Computed values

Task: estimate the vdW-DF2 result for the CO adsorption complex on clean Ni(100) (molecular adsorption, coverage 1.04 nm⁻²) (remark: the same calculation in r2SCAN+rVV10 missed its lab check).
Answer: adsorption energy (negative if bound) -1.16 eV

Q: What does r2SCAN give for cleavage through a sheet of V on Ti sites in the (100) plane of TiN (space group Fm-3m) (2.79 V per nm² or 1 per 4 primitive cells of the plane, neutral cell, cut between atomic planes 2.12 Å apart, with Ti and N outermost on both sides)?
A: The rigid separation energy (at a rigid opening of 0.25 Å) is 0.484 J/m², the rigid separation energy (at a rigid opening of 0.38 Å) is 0.896 J/m², the rigid separation energy (at a rigid opening of 0.45 Å) is 1.123 J/m², the rigid separation energy (at a rigid opening of 0.65 Å) is 1.727 J/m², the rigid separation energy (at a rigid opening of 0.9 Å) is 2.328 J/m² and the rigid separation energy (at a rigid opening of 1.4 Å) is 3.004 J/m².

Q: What does r2SCAN give for an In atom (bonded to 6 O; 2.73 Å from the defect) at interstitial H (charge -1; as a hydroxyl; nearest metals In at 2.5 Å, In at 2.6 Å, In at 2.7 Å, Ga at 2.8 Å and Ga at 3.1 Å) in indium gallium oxide (amorphous, 2 In per 1 Ga) (remark: not checked against measurements; a learned potential made the glass; metals trap two of the electrons, and in HSE06 such forms are almost never as stable as charge +1; includes a lasting rearrangement of the glass; without the cell's charged background, about 0.2 eV higher per unit of positive charge; with the core hole its sign may differ)?
A: The initial-state In 1s binding-energy shift (relative to its element's mean in the defect-free film) is -0.10 eV and the initial-state In 1s binding-energy shift (relative to the same atom without the defect) is 0.10 eV.

Q: What does r2SCAN on r2SCAN+rVV10 geometries give for a free-standing (112) slab of tetragonal (P42/nmc) HfO2 with 8 cation layers (1 adsorbed HF per face per 36 Å² surface unit cell, indices based on a 3.6 × 3.6 × 5.2 Å unit cell) (remark: not checked against measurements; the bare film is only metastable; it may have no barrier to the lower form; only metastable)?
A: The energy change from the bare film (per HF taken up, negative if favorable) is -3.183 eV.

Q: What does PBE0-D3(BJ)//ωB97X-D3(BJ) give for the reactant complex of the gas-phase abstraction Al(CH3CH(CH3)O)(CH3)2 + H → Al(CH3C(CH3)O)(CH3)2 + H2 (total electron spin 1/2) (remark: not checked against measurements)?
A: The enthalpy at 298 K relative to the separated reactants is -31.8 kJ/mol.

Q: What does TASK on r2SCAN geometries give for P6_3mc InN with a substitutional Si_In concentration of 4.5×10²⁰ cm⁻³ (1.39% of In sites) (neutral dopants in a periodic supercell, undoped r2SCAN lattice parameters, without SOC) (remark: not checked against measurements)?
A: The band velocity relative to the undoped band's (corrected for the array's band folding, at the Fermi surface) is 0.99, the spectral weight kept by the unfolded band (at the Fermi surface) is 98 %, the share of the band on Si (at the Fermi surface) is 0.3 % and the share of the band on the replaced atom before doping (at the Fermi surface) is 0.5 %.

Q: What does r2SCAN+rVV10 give for tetragonal (P42/nmc) Hf0.75Zr0.25O2 with Al on 6.25% of the cation sites and compensating vacancies on 1.56% of the O sites (stress-free, one quasi-random Hf23Zr7Al2O63 cell) (remark: the tetragonal cell is distorted, and is tetragonal only on average)?
A: The volume per cation site is 33.01 Å³.

Q: What does transition-state theory on RPBE with PBEsol's prefactor give for a single Hf adatom at a B step (with a triangular microfacet) of Pd(111) (remark: the same calculation in r2SCAN+rVV10 missed its lab check on barriers; the adatom is metastable, as it's lower once it enters or rearranges the surface; the slab's magnetism may be an artefact; the prefactor is assumed, and may be tenfold off; only a scale, as the barrier is under 3 kT)?
A: The rate per path of descending the step by exchange (25 °C) is 2.9e+11 s⁻¹, the rate per path of descending the step by exchange (100 °C) is 4.4e+11 s⁻¹, the rate per path of descending the step by exchange (250 °C) is 7e+11 s⁻¹ and the rate per path of descending the step by exchange (400 °C) is 9.1e+11 s⁻¹.

Q: What does RPBE//rev-vdW-DF2 give for the step SiF2N(CH3)2* → N(CH3)2* + SiF2* on the (131) surface of C54-TiSi2 (a < b < c) with Si/Ti termination (remark: not checked against measurements)?
A: The reaction energy (each species adsorbed separately) is 0.06 eV.

Task: estimate the r2SCAN on HSE06 geometries result for Cr replacing Si in N2 O1 Si2 (space group Cmc2_1, #36) (charge -2, spin 2, about C1 symmetry, nucleus: O with 1 Si at 1.58 Å and 1 Cr at 1.90 Å, 1.9 Å from the atom with the most spin).
Answer: quadrupole coupling eQVzz/h of ¹⁷O -2.30 MHz and net spin on the atom (in its Voronoi cell) 0.079 electrons

Task: estimate the BEEF-vdW on rescaled rev-vdW-DF2 geometries result for a layer of atomically adsorbed H on the TiSi(210) face terminated by both Si and Ti (axes b < c < a, 10.3 H atoms/nm²) (remark: the same calculation in rev-vdW-DF2 missed its lab check on pure metals).
Answer: mean adsorption energy per H atom (H taken from gaseous ½ H2, negative if exothermic) 0.03 eV

Task: estimate the LAK with a full core hole on r2SCAN geometries result for an O atom (of a hydroxyl; neighbours Zn at 1.99 Å (which has 4 O), In at 2.12 Å (6 O), In at 2.55 Å (6 O); H at 0.985 Å; 0.98 Å from the defect) at interstitial H (charge +1; as a hydroxyl; nearest metals Zn at 2.5 Å, Zn at 2.7 Å, Ga at 2.8 Å, In at 2.8 Å and In at 2.9 Å) in amorphous In-Ga-Zn-O (In:Ga:Zn = 2:2:1) (convolved with a 1 eV broadening function, energies calibrated on the observed peak of ZnO) (remark: such values missed their lab check; a learned potential made the glass).
Answer: onset of the O K-edge absorption (where the cross-section reaches 0.25 Mb) 533.45 eV, centroid of the O K-edge absorption (over 528 to 548 eV) 539.30 eV and peak energy of the O K-edge absorption (the only peak) 538.5 eV

Q: What does DD-PBE0 on HSE06 geometries give for Os replacing Si in beta-Si3N4 (space group P6_3/m, #176) (-1 charge state, S = 1/2, symmetry close to Cs)?
A: The net spin on all the N atoms is 0.28 electrons, the net spin on all the Os atoms is 0.66 electrons and the net spin on all the Si atoms is 0.07 electrons.

Task: estimate the r2SCAN result for B on Si's site next to a vacancy of Si in zinc-blende SiGe (space group F-43m) (an ordered alloy, charge 0, Cs symmetry, local vibrational mode: the 3rd highest of 3, mainly a stretch of Ge-B) (remark: the cell may be too small; may depend on the cell's size and k-points).
Answer: isotope shift of the harmonic wavenumber (¹⁰B in place of ¹¹B at the defect's B) 21.4 cm-1

Q: What does r2SCAN+rVV10//rev-vdW-DF2 give for the elementary step SiH2I* → SiHI* + H* at the Si/Ti-terminated (0001) surface of Ti5Si3 (remark: not checked against measurements; run without spin, with rev-vdW-DF2's change with spin added; the program warned about an electronic state)?
A: The reaction energy (each species adsorbed separately) is -0.86 eV.

Q: What does optB86b-vdW on r2SCAN geometries give for Hf diffusion via vacancies in N1 Nb1 (space group P-6m2, #187) (on the Nb sublattice, in a pair with one Nb vacancy) (remark: not checked against measurements; activation energies built on it missed their lab check)?
A: The migration barrier (within the (001) plane) is 3.08 eV, the upper bound on the migration barrier (in all three dimensions) is 3.26 eV and the top of the highest hop in which the guest moves (above the lowest guest-vacancy pair) is 2.64 eV.

Q: What does r2SCAN+rVV10 give for a shorted MFM stack of RhAl(110)/o-HfO2(001) (Pca21)/RhAl(110) (8 cation planes thick, CsCl-type RhAl strained to fit the film, abrupt single-domain model, polarization counted from cubic fluorite, polarized from bottom to top, with one O moved from the film's outermost layer into the electrode at the bottom interface, one per 79 Å², neutral cell, planes counted from the interface that the polarization points away from) (remark: not checked against measurements; an electrode reconstructed)?
A: The density of states at the Fermi level in cation plane 1 is 0.060 per eV per cation, the density of states at the Fermi level in cation plane 2 is 0.0026 per eV per cation, the density of states at the Fermi level in cation plane 3 is 0.00017 per eV per cation, the density of states at the Fermi level in cation plane 4 is 1.5e-05 per eV per cation, the density of states at the Fermi level in cation plane 5 is 2.6e-05 per eV per cation and the density of states at the Fermi level in cation plane 6 is 0.00036 per eV per cation.

Task: estimate the HSE06 result for Sn on Zr's site in monoclinic ZrO2 (space group P21/c) (net spin 1 μB at charge -1 and 0 μB at charge -2) (remark: one charge is never the lowest (negative U); such energies were too low in their lab check).
Answer: vertical emission energy if radiative (electron capture at charge -1) 0.15 eV and vertical photoionization energy (electron release from charge -2) 2.32 eV

Q: What does DD-PBE0 on HSE06 geometries give for Al on Mg's site next to N on O's site in MgO (space group Fm-3m) (charge +1, spin 1/2, about C2v symmetry, nucleus: O with 6 Mg at 2.10 to 2.14 Å, 2.93 Å from the atom with the most spin, mean of 2 alike)?
A: The isotropic ¹⁷O hyperfine coupling a is -11.8 MHz, the axial ¹⁷O hyperfine coupling b (A∥ = a + 2b) is -7.02 MHz, the quadrupole coupling eQVzz/h of ¹⁷O is -0.73 MHz and the net spin on the atom (in its Voronoi cell) is 0.039 electrons.

Task: estimate the RPBE-D3//r2SCAN+rVV10 result for H2O2 adsorbed on amorphous Al2O3 with 7.2 F per nm² (coverage 0.90 per nm², intact) (remark: not checked against measurements; one small patch, and a learned potential made the glass; the surface is metastable, as it has a lower form; a bond of the surface opens).
Answer: adsorption energy (negative if bound) -1.10 eV

Q: What does ωB97M-V/SMD//B3LYP-D4 give for the third transition state in the aqueous cleavage of the Si-O bond of Si(C6H5)(OH)2-OSiH3 (a cluster model of a low-k film or a silane's monolayer) by water (3 further explicit waters, in pure water, associative path; at this point: Si-O breaks and H transfer)?
A: The Si-O Wiberg bond order (bond to the leaving group) is 0.40, the intrinsic atomic orbital charge on the central Si is 1.77 e and the intrinsic atomic orbital charge on the leaving O is -0.93 e.

Task: estimate the HSE06 ΔSCF on r2SCAN+rVV10 geometries result for a C atom (in C6H16N2Zr; bonded to 2 H, N and C; one of 2 alike) of the adsorbed product of the step O-H* + O-Zr(NEtMe)3* → (O)2Zr(NEtMe)2* + HNEtMe (earlier: Zr(NEtMe)4 binds at O-H and loses NEtMe as HNEtMe) on hydroxylated hexagonal La2O3(0001), with 10.0 OH per nm² (coverage 0.83 per nm²) (remark: not checked against measurements; one of several forms of this termination; the surface is metastable, as it has a lower form; the product may have lower forms; a little less sure, as it converged slowly).
Answer: core-level C 1s binding-energy shift (relative to C bonded to 2 H, N and C in gaseous Zr(NEtMe)4) -1.64 eV

Task: estimate the result of a collision-limit estimate on r2SCAN-D4//PBE0-D3(BJ) for the gas-phase reaction [YMe3]2 → 2 YMe3 (remark: not checked against measurements).
Answer: log10 of an upper bound on the high-pressure rate constant in s⁻¹ (200 °C) -4.7, log10 of an upper bound on the high-pressure rate constant in s⁻¹ (300 °C) -0.4 and log10 of an upper bound on the high-pressure rate constant in s⁻¹ (400 °C) 2.5

Task: estimate the DD-PBE0 on HSE06 geometries result for substitutional Au neighboring substitutional In in Si (charge 0, spin 1, about C3v symmetry, nucleus: Si with 4 Si at 2.35 to 2.36 Å, 5.93 Å from the atom with the most spin, mean of 6 alike) (remark: the ground state is unsure; the isotropic part lacks core polarization).
Answer: isotropic ²⁹Si hyperfine coupling a -7.58 MHz and axial ²⁹Si hyperfine coupling b (A∥ = a + 2b) -2.02 MHz